Calculated properties

HSE06 on r2SCAN geometries run on amorphous oxide with a metal composition of In:Ga:Zn = 5:1:3, O atom (neighbours Ga at 1.83 Å (which has 5 O), In at 2.10 Å (5 O), In at 2.16 Å (4 O); 3.34 Å from the defect) at an O vacancy (charge 0; the missing O was bonded to 3 In and 1 Zn; nearest metals In at 1.7 Å, In at 1.8 Å, In at 2.7 Å, Zn at 2.7 Å and In at 3.6 Å) (remark: such values missed their lab check; a learned potential made the glass; the sign means little, as η is near 1) finished: ¹⁷O quadrupolar coupling constant C_Q = 4.65 MHz, asymmetry ηQ of the quadrupole coupling tensor = 0.84
DFT (r2SCAN) run on amorphous oxide with a metal composition of In:Ga:Zn = 4:2:3, O atom (bonded to 2 In and 1 Zn; 3.42 Å from the defect) at interstitial H (charge -1; as H on metal; nearest metals In at 1.8 Å, In at 2.2 Å, Zn at 2.4 Å, In at 2.5 Å and In at 3.1 Å) (remark: such values missed their lab check; a learned potential made the glass; usually not the lowest form at this charge) finished: ¹⁷O quadrupolar coupling constant C_Q = 4.93 MHz, asymmetry ηQ of the quadrupole coupling tensor = 0.33